DFT results

Q: What does r²SCAN+rVV10 give for pyrochlore Cd2Ir2O7 (remark: the magnetic order is undecided)?
A: The total magnetic moment per atom is 0.08 μ_B/atom.

Task: estimate the r2SCAN result for Co3GaPb2 (P6/mmm).
Answer: density 9.97 g/cc, decomposition energy (negative if stable) 321 meV per atom, energy of cohesion 3.50 eV per atom and N(E_F) 0.59 per eV per atom

Task: estimate the r2SCAN result for Mg2ZrO4 (Pbam).
Answer: density 4.23 g/cc, decomposition energy (negative if stable) 120 meV per atom and energy of cohesion 6.11 eV per atom

Task: estimate the r2SCAN result for Ba5Cr5O14 (P-3m1).
Answer: bulk modulus K 105 GPa

Task: estimate the r2SCAN result for Sr2CuO2Br (R-3m).
Answer: density 4.36 g/cc, decomposition energy (negative if stable) -4 meV per atom and energy of cohesion 4.69 eV per atom

Task: estimate the r²SCAN+rVV10 result for GaSn3Bi (P21/m).
Answer: total magnetic moment per atom 0.00 μ_B/atom

Q: What does r2SCAN give for Ti4TaIr (C2/m)?
A: The E_form is -0.39 eV per atom.

Task: estimate the r2SCAN result for Mo2Ge2C (P6_3/mmc).
Answer: E_form -0.01 eV per atom

Q: What does HSEsol give for In16BiAs15 (I-43m) (remark: without spin-orbit coupling)?
A: The theoretical E_gap is 0.25 eV.

Q: What does r²SCAN+rVV10 give for CuPS3 (P4_2/mnm)?
A: The E_form is -0.30 eV per atom.

Q: What does r2SCAN give for Nb2B3 (Cmcm)?
A: The cell volume per atom is 10.1 Å3/atom.

Q: What does r2SCAN give for an In2TeS2(101) slab (I4_1md) (remark: may be polar)?
A: The γ_surf is 0.48 J m-2.